Computed values

MnPS3, sheet | PBEsol | calculated widest gap near the Fermi level 0.235 eV | calculated gap between filled and empty levels 0.124 eV